Calculated properties

Calculations on Pt6Si5 (P2_1/m, monoclinic) ([010] axis strained uniaxially by -1%) with r2SCAN yield a longest Pt bond length in the first coordination shell of 3.017 Å and a mean strain normal to the load axis of 0.338 %.
With PBE, we obtain for RuPtGeSi (P2_1, monoclinic) (-0.75% isotropic strain within the (010) plane) a longest Pt bond length in the first coordination shell of 3.070 Å and a strain perpendicular to the (010) plane of 0.936 %.
Calculations on Mo2PtAg (Pmm2, orthorhombic) ([001] axis strained uniaxially by +2%) with PBE yield a longest Pt bond length in the first coordination shell of 2.985 Å and a mean strain normal to the load axis of -0.482 %.
With PBE, we obtain for Fe3Co2Pt (P2/m, monoclinic) (+0.75% isotropic strain within the (001) plane) a longest Pt bond length in the first coordination shell of 2.701 Å and a strain perpendicular to the (001) plane of -0.610 %.
Calculations on Ti4PtSi3 (Pm, monoclinic) ([001] axis strained uniaxially by -1.5%) with PBE yield a longest Pt bond length in the first coordination shell of 2.800 Å and a mean strain normal to the load axis of 0.512 %.
With PBEsol, we obtain for PtNi2 (Immm, orthorhombic) ([100] axis strained uniaxially by -1%) a longest Pt bond length in the first coordination shell of 2.605 Å and a mean strain normal to the load axis of 0.321 %.
With r2SCAN, we obtain for FeB-type YPt (Pnma, orthorhombic) ([001] axis strained uniaxially by +1.2%) a longest Pt bond length in the first coordination shell of 3.056 Å and a mean strain normal to the load axis of -0.439 %.
With PBEsol, we obtain for IrPt2NiSi4 (Pm, monoclinic) (-0.5% isotropic strain within the (010) plane) a longest Pt bond length in the first coordination shell of 2.895 Å and a strain perpendicular to the (010) plane of 0.609 %.
With PBE, we obtain for Pt3Zn3AlSn (Amm2, orthorhombic) (under 3 GPa) a longest Pt bond length in the first coordination shell of 3.045 Å and a volume change of -2.161 %.
Calculations on IrPt3Ge2Si2 (Pm) (+3% biaxial strain in the (001) plane) with PBE yield a longest Pt bond length in the first coordination shell of 3.144 Å and a strain perpendicular to the (001) plane of -2.856 %.
Calculations on Pt3PdGe2Si2 (Pm) (+1.5% biaxial strain in the (010) plane) with r2SCAN yield a longest Pt bond length in the first coordination shell of 3.145 Å and a strain perpendicular to the (010) plane of -1.675 %.
With PBE+D3(BJ), we obtain for NbPt3S6Se2 (P2/m) (at 2 GPa) a longest Pt bond length in the first coordination shell of 2.529 Å and a volume change of -3.929 %.
Calculations on ordered PtPdGe0.5Si1.5 (Pm, monoclinic) ([001] axis strained uniaxially by -3%) with r2SCAN yield a longest Pt bond length in the first coordination shell of 3.054 Å and a mean strain normal to the load axis of 1.116 %.
Calculations on Pt2In3Al (Cmmm) with PBEsol yield a longest Pt bond length in the first coordination shell of 2.859 Å.
Calculations on Pt2GeSi (Pm) (at 2 GPa) with PBEsol yield a longest Pt bond length in the first coordination shell of 3.043 Å and a volume change of -1.089 %.
With PBEsol, we obtain for Mn2PtPd (Pmmm, orthorhombic) ([100] axis strained uniaxially by +3.6%) a longest Pt bond length in the first coordination shell of 2.855 Å and a mean strain normal to the load axis of -0.919 %.
Calculations on CaPtGa (Pnma, orthorhombic) with r2SCAN yield a longest Pt bond length in the first coordination shell of 2.627 Å.
With r2SCAN+D3(BJ), we obtain for HfPtSe4 (C2/m, monoclinic) (-2.4% isotropic strain within the (100) plane) a longest Pt bond length in the first coordination shell of 2.553 Å and a strain perpendicular to the (100) plane of 1.847 %.
With PBEsol, we obtain for Pt4Pd (C2/m, monoclinic) (+0.5% isotropic strain within the (001) plane) a longest Pt bond length in the first coordination shell of 2.792 Å and a strain perpendicular to the (001) plane of -0.653 %.
With PBE+D3(BJ), we obtain for VPt2Se6 (C2/m, monoclinic) (-3% isotropic strain within the (001) plane) a longest Pt bond length in the first coordination shell of 2.537 Å and a strain perpendicular to the (001) plane of 3.813 %.
Calculations on Ir2PtPdSi4 (Pm, monoclinic) (-1.2% isotropic strain within the (001) plane) with PBEsol yield a longest Pt bond length in the first coordination shell of 2.983 Å and a strain perpendicular to the (001) plane of 1.095 %.
With PBE, we obtain for PtNi3Si4 (Pm, monoclinic) (under 5 GPa) a longest Pt bond length in the first coordination shell of 2.758 Å and a volume change of -2.763 %.
Calculations on Fe2PtNi9 (Cmmm, orthorhombic) ([100] axis strained uniaxially by -0.8%) with PBEsol yield a longest Pt bond length in the first coordination shell of 2.558 Å and a mean strain normal to the load axis of 0.243 %.
Calculations on Co2PtPd (Cmmm) (+1% uniaxial strain along [001]) with PBE yield a longest Pt bond length in the first coordination shell of 2.707 Å and a mean strain normal to the load axis of -0.271 %.
With PBEsol, we obtain for VPtNi (C2/c, monoclinic) (+1.2% isotropic strain within the (001) plane) a longest Pt bond length in the first coordination shell of 2.735 Å and a strain perpendicular to the (001) plane of -0.765 %.
With PBEsol, we obtain for ordered PtS0.75Se0.75Te0.5 (Pm, monoclinic) ([010] axis strained uniaxially by +1.6%) a longest Pt bond length in the first coordination shell of 2.670 Å and a mean strain normal to the load axis of -0.797 %.
With PBE, we obtain for Co2Pt2PdNi (C2/m) (-0.5% biaxial strain in the (001) plane) a longest Pt bond length in the first coordination shell of 2.700 Å and a strain perpendicular to the (001) plane of 0.470 %.
With PBE, we obtain for ordered PtGe0.25Si0.75 (Pm, monoclinic) ([010] axis strained uniaxially by -1%) a longest Pt bond length in the first coordination shell of 3.052 Å and a mean strain normal to the load axis of 0.391 %.
With PBEsol, we obtain for PtNiAl2 (P21) (-1.6% biaxial strain in the (010) plane) a longest Pt bond length in the first coordination shell of 2.981 Å and a strain perpendicular to the (010) plane of 1.363 %.
With PBEsol, we obtain for MnCoPtNi (Pmmm, orthorhombic) (-1.5% isotropic strain within the (100) plane) a longest Pt bond length in the first coordination shell of 2.568 Å and a strain perpendicular to the (100) plane of 1.491 %.
Calculations on Pt3PdGeSi3 (Pm, monoclinic) ([010] axis strained uniaxially by -1%) with r2SCAN yield a longest Pt bond length in the first coordination shell of 3.017 Å and a mean strain normal to the load axis of 0.342 %.
Calculations on Fe2Pt3Ni3 (Cmmm, orthorhombic) ([010] axis strained uniaxially by -1.5%) with PBE yield a longest Pt bond length in the first coordination shell of 2.706 Å and a mean strain normal to the load axis of 0.572 %.